Simulation summary

Ge on the Al site (8-fold site) in HfNi4Al3 (R-3m) (1 in 12) was studied in r2SCAN meta-GGA, where its substitution energy equals 1.26 eV. In on the Y site in scheelite-type yttrium orthovanadate (I4_1/a) (1 in 4) was studied in GGA-PBEsol, where its substitution energy equals 6.22 eV. Zn substituting for Ge in alpha-GeSe (Pnma) (1 in 16) was studied in r2SCAN+rVV10, where its substitution energy equals -0.43 eV. Within GGA-PBEsol, P on the N site in FePdNi2N (P4/mmm) (1 in 6) is found to have a substitution energy of 0.71 eV. As on the S site in Be2SSe (I-42d) (1 in 8) was studied in DFT-LDA (remark: doubtful: it includes the strain energy of another functional's geometry), where its substitution energy equals 3.18 eV. Within GGA-PBEsol, Sn substituting for Ir in Ba2IrO4 (I4/mmm) (1 in 5) is found to have a substitution energy of -3.14 eV. Within HSE06+D3(BJ), Te on the S site (site 2 of 3) in V2Pt2S3Se5 (Cm) (1 in 6) (remark: doubtful: it includes the strain energy of another functional's geometry) is found to have a substitution energy of 0.88 eV. Within r2SCAN meta-GGA, Mn substituting for Fe in Ba2RuFeO6 (Fm-3m) (1 in 4) (remark: not the ground state; doubtful: it includes the strain energy of another functional's geometry) is found to have a substitution energy of -0.89 eV. Within r2SCAN meta-GGA, Au on the Al site in strontium aluminum niobate (Fm-3m) (1 in 4) is found to have a substitution energy of 10.79 eV. Fe on the Mn site in Cd2MnHgTe4 (Pmm2) (1 in 4) was studied in r2SCAN+rVV10, where its substitution energy equals 1.37 eV. Within HSE06 hybrid DFT, Ta on the Zr site in Zr2Pd9Ga (P4/mmm) (1 in 4) is found to have a substitution energy of 1.45 eV. Within r2SCAN meta-GGA, Ir on the Mg site in MgLa2GeO6 (R-3) (1 in 4) is found to have a substitution energy of 8.11 eV. Ni on the Al site (11-fold site) in Cu2Al3 (P-3m1) (1 in 18) was studied in r2SCAN meta-GGA (remark: doubtful), where its substitution energy equals -0.68 eV. Al on the Cr site in Hf2CrN3 (P-3m1) (1 in 8) was studied in PET-OMat-S (machine-learned potential), where its substitution energy equals -0.88 eV. Within SCAN+rVV10, Si on the As site (site 1 of 3) in Y2IrNi3As4 (P-4m2) (1 in 16) (remark: doubtful: it includes the strain energy of another functional's geometry) is found to have a substitution energy of -0.22 eV. La on the Ba site in Ba2OsInO6 (Fm-3m) (1 in 8) was studied in optB86b-vdW (remark: not the ground state; doubtful: it includes the strain energy of another functional's geometry), where its substitution energy equals -1.02 eV. P substituting for N in β-TaNO (P21/c) (1 in 16) was studied in HSE06 hybrid DFT, where its substitution energy equals 4.72 eV. Within BLYP, W on the Mo site (next to 1 Mo and 7 Ta) in Ta4Mo3 (R3m) (1 in 12) (remark: doubtful: it includes the strain energy of another functional's geometry) is found to have a substitution energy of 0.14 eV. Within SG4, Sb on the Sn site (site 1 of 4) in Au3CuSn4 (P-3m1) (1 in 24) (remark: doubtful: it includes the strain energy of another functional's geometry) is found to have a substitution energy of 0.30 eV. In on the Zn site in Sc2RuZn2 (I4/mmm) (1 in 10) was studied in GGA-PBEsol, where its substitution energy equals 0.23 eV. Ni on the Ta site (site 2 of 2) in 6R-tantalum(IV) sulfide (1 in 8) was studied in r2SCAN+D3(BJ), where its substitution energy equals 3.40 eV. Within r2SCAN-L, Mn on the vanadium site in vanadium mononitride (I4_1md) (1 in 18) (remark: doubtful: it includes the strain energy of another functional's geometry) is found to have a substitution energy of 2.24 eV. Cl substituting for C in TaMo3C2N2 (P-6m2) (1 in 8) was studied in r2SCAN meta-GGA, where its substitution energy equals 1.92 eV. Ag on the Mg site (10-fold site) in SrMg5Zn2 (Immm) (1 in 15) was studied in HSE06 hybrid DFT, where its substitution energy equals -0.19 eV.